First-principles data

Crystal; Symmetry; Case; Functional; Result
paraguanajuatite (bismuth triselenide); -; gallium substitutional on bismuth, substituted fraction x = 1/14; r2SCAN+D3(BJ); "unit cell dimension a 4.131 angstrom; c lattice constant 29.54 angstrom; average of the 6 shortest interatomic distances from the doping site 3.104 angstrom; change in average atomic volume -0.057 %"
GaIn7Se6S2; Pm, monoclinic; -; r2SCAN+D3(BJ); "unit cell dimension a 6.843 angstrom; unit-cell parameter b 3.947 angstrom; c lattice constant 16.74 angstrom"
Ta2Mo3; P4/mmm; -; r2SCAN; "unit cell dimension a 3.201 angstrom; c lattice constant 16.05 angstrom"
δ-WN; P-6m2; Sr substituting for W, 1 in 18; r2SCAN; "unit cell dimension a 2.876 angstrom; c lattice constant 2.952 angstrom; average of the 6 shortest interatomic distances from the doping site 2.397 angstrom; change in average atomic volume 3.819 %"
WTa6Ti; Pm-3, cubic; -; r2SCAN; "unit cell dimension a 5.236 angstrom; crystal density 15.23 g/cm^3; mean nearest-neighbor separation 2.682 angstrom; mean separation ⟨d⟩ between titanium and its 12 closest neighbors 2.931 angstrom"
Nb4Ta2As3P3; P1, triclinic; hafnium substitutional on niobium (site 3 of 4), substituted fraction x = 1/16; r2SCAN; "unit cell dimension a 3.392 angstrom; unit-cell parameter b 3.396 angstrom; c lattice constant 17.63 angstrom; average of the 6 shortest interatomic distances from the doping site 2.638 angstrom; change in average atomic volume 0.472 %"
CoTa4P; I422, tetragonal; -; r2SCAN; "unit cell dimension a 6.112 angstrom; c lattice constant 4.929 angstrom"
In5PAs2Sb2; Imm2, orthorhombic; -; r2SCAN; "unit cell dimension a 4.417 angstrom; unit-cell parameter b 22.06 angstrom; c lattice constant 6.245 angstrom; crystal density 5.449 g/cm^3; mean nearest-neighbor separation 2.651 angstrom; minimum interatomic distance 2.573 angstrom"
Ca2Pd6Sb3; P31m; In substituting for Sb, 1 in 9; r2SCAN; "unit cell dimension a 7.662 angstrom; c lattice constant 4.525 angstrom; average of the 5 shortest interatomic distances from the doping site 2.650 angstrom; change in average atomic volume -0.383 %"
Ag2LiKI4; I222, orthorhombic; -; r2SCAN; "unit cell dimension a 7.668 angstrom; unit-cell parameter b 8.321 angstrom; c lattice constant 8.972 angstrom; crystal density 4.464 g/cm^3; mean nearest-neighbor separation 2.825 angstrom; mean separation ⟨d⟩ between lithium and its 4 closest neighbors 2.766 angstrom"
Cu2InAlS2Se2; C2; As substituting for Se, 1 in 10; r2SCAN; "unit cell dimension a 7.822 angstrom; unit-cell parameter b 11.09 angstrom; c lattice constant 5.547 angstrom; average of the 4 shortest interatomic distances from the doping site 2.421 angstrom; change in average atomic volume 0.092 %"
Os2DySi2; I4/mmm, tetragonal; iron substitutional on osmium, 25% Fe doping; PBEsol; "unit cell dimension a 4.058 angstrom; c lattice constant 9.647 angstrom; average of the 4 shortest interatomic distances from the doping site 2.300 angstrom; change in average atomic volume -2.835 %"